Calculated properties

clean ruthenium (0001) surface, dichlorobis(cyclopentadienyl)hafnium adsorbed on a full inhibitor layer of acetic acid (bound by AcOH → C2H3O2* + ½ H2; 7.6 per nm²), 1.57 nm² slab cell, gas phase at 10 Pa by transition-state theory on optB88-vdW//r²SCAN+rVV10 (remark: not checked against measurements; with estimated vibrations) → log10(equilibrium coverage) of the molecularly adsorbed species at 250 °C, as a fraction of sites and with reactions neglected -8.9
clean molybdenum (110) surface, bis(tert-butylimido)bis(dimethylamido)molybdenum adsorbed on a full inhibitor layer of butylphosphonic acid (bound by BuPO3H2 → PC4H10O3* + ½ H2; 5.9 per nm²), 1.54 nm² slab cell, gas phase at 10 Pa by transition-state theory on optB88-vdW//r²SCAN+rVV10 (remark: not checked against measurements; with estimated vibrations) → log10(equilibrium coverage) of the molecularly adsorbed species at 250 °C, as a fraction of sites and with reactions neglected -8.7
amorphous Al2O3 with 7.2×10¹⁴ OH/cm², Mo(CO)6 adsorbed on a full inhibitor layer of 1-octanethiol (bound by OctSH + OH* → C8H17S* + H2O; 4.5 per nm²), less one molecule per cell,, 1.11 nm² slab cell, gas phase at 10 Pa by transition-state theory on rev-vdW-DF2//r²SCAN+rVV10 (remark: not checked against measurements; one patch of a glass that a learned potential made; the slab has a lower form; with estimated vibrations) → log10(equilibrium coverage) of the molecularly adsorbed species at 250 °C, as a fraction of sites and with reactions neglected -9.6
pristine (100) surface of TiN, bis(ethylcyclopentadienyl)ruthenium adsorbed on a full inhibitor layer of 1-hexyne (bound by BuCCH → C6H9* + ½ H2; 5.6 per nm²), less one molecule per cell,, 1.78 nm² slab cell, gas phase at 10 Pa by transition-state theory on r²SCAN+rVV10 (remark: not checked against measurements; its electronic state is in doubt; with estimated vibrations) → log10(equilibrium coverage) of the molecularly adsorbed species at 250 °C, as a fraction of sites and with reactions neglected -8.4
amorphous SiO2 with 4.1×10¹⁴ OH/cm², tricarbonyl(1,3-cyclohexadiene)ruthenium adsorbed on a full inhibitor layer of butylphosphonic acid (bound by BuPO3H2 + OH* → PC4H10O3* + H2O; 3.4 per nm²), less one molecule per cell,, 1.45 nm² slab cell, gas phase at 10 Pa by transition-state theory on HSE06-D3(BJ)//r²SCAN+rVV10 (remark: not checked against measurements; one patch of a glass that a learned potential made; the slab has a lower form; with estimated vibrations) → log10(equilibrium coverage) of the molecularly adsorbed species at 250 °C, as a fraction of sites and with reactions neglected -6.7
clean copper (111) surface, butyltrihydroxysilane adsorbed, 0.88 nm² slab cell, gas phase at 10 Pa by transition-state theory on rev-vdW-DF2//r²SCAN+rVV10 (remark: this method missed its lab check on desorption; crowded by its periodic images) → log10(equilibrium coverage) of the molecularly adsorbed species at 250 °C, as a fraction of sites and with reactions neglected -6.4
clean (001) surface of C54-TiSi2, MoCl5 adsorbed on a full inhibitor layer of (dimethylamino)trimethylsilane (bound by SiMe3(NMe2) → SiC3H9* + C2H6N*; 1.3 per nm²), less one molecule per cell,, 1.57 nm² slab cell, gas phase at 10 Pa by transition-state theory on optB88-vdW//r²SCAN+rVV10 (remark: not checked against measurements; the inhibitors move aside, over an unknown barrier; the slab has a lower form; with estimated vibrations) → log10(equilibrium coverage) of the molecularly adsorbed species at 400 °C, as a fraction of sites and with reactions neglected 0.0
amorphous HfO2 with 6.7×10¹⁴ OH/cm², H2 adsorbed on a full inhibitor layer of bis(dimethylamino)dimethylsilane (bound by SiMe2(NMe2)2 + H* → SiC4H12N* + C2H7N; 1.7 per nm²), 1.19 nm² slab cell, gas phase at 10 Pa by transition-state theory on optB88-vdW//r²SCAN+rVV10 (remark: r2SCAN+rVV10 missed its lab check on layers' densities and losses; one patch of a glass that a learned potential made) → log10(equilibrium coverage) of the molecularly adsorbed species at 250 °C, as a fraction of sites and with reactions neglected -6.7
clean tungsten (110) surface, trimethylaluminium adsorbed on a full inhibitor layer of (dimethylamino)trimethylsilane (bound by SiMe3(NMe2) → SiC5H14N* + ½ H2; 2.0 per nm²), 1.48 nm² slab cell, gas phase at 10 Pa by transition-state theory on r²SCAN+rVV10 (remark: not checked against measurements; with estimated vibrations) → log10(equilibrium coverage) of the molecularly adsorbed species at 250 °C, as a fraction of sites and with reactions neglected -7.5
Si(100)-2×1:Cl, with a single Cl on every dimer atom, butanethiol adsorbed, 1.18 nm² slab cell, gas phase at 10 Pa by transition-state theory on optB88-vdW//r²SCAN+rVV10 (remark: not checked against measurements) → log10(equilibrium coverage) of the molecularly adsorbed species at 250 °C, as a fraction of sites and with reactions neglected -8.6
amorphous TiO2 with 4.1×10¹⁴ OH/cm², tetrakis(dimethylamido)hafnium adsorbed on a full inhibitor layer of ethanol (bound by EtOH + OH* → C2H5O* + H2O; 4.1 per nm²), less one molecule per cell,, 1.46 nm² slab cell, gas phase at 10 Pa by transition-state theory on HSE06-D3(BJ)//r²SCAN+rVV10 (remark: not checked against measurements; one patch of a glass that a learned potential made; with estimated vibrations) → log10(equilibrium coverage) of the molecularly adsorbed species at 250 °C, as a fraction of sites and with reactions neglected -2.8
hydroxylated ZrO2(-111) in the monoclinic phase, with 4.5 bridging OH/nm², trimethoxy(propyl)silane adsorbed, 1.33 nm² slab cell, gas phase at 10 Pa by transition-state theory on r²SCAN+rVV10 (remark: not checked against measurements; includes a rearrangement of the surface) → log10(equilibrium coverage) of the molecularly adsorbed species at 250 °C, as a fraction of sites and with reactions neglected 0.0
amorphous Si3N4 with 4.3×10¹⁴ cm⁻² NH2 and 4.3×10¹⁴ cm⁻² NH, MoO2Cl2 adsorbed on a full inhibitor layer of 1,2-ethanedithiol (bound by ethanedithiol + NH2* → C2H5S2* + NH3; 3.4 per nm²), less one molecule per cell,, 1.16 nm² slab cell, gas phase at 10 Pa by transition-state theory on rev-vdW-DF2//r²SCAN+rVV10 (remark: not checked against measurements; one patch of a glass that a learned potential made; the reference layer relaxed to a lower form; the slab has a lower form; with estimated vibrations) → log10(equilibrium coverage) of the molecularly adsorbed species at 400 °C, as a fraction of sites and with reactions neglected -9.7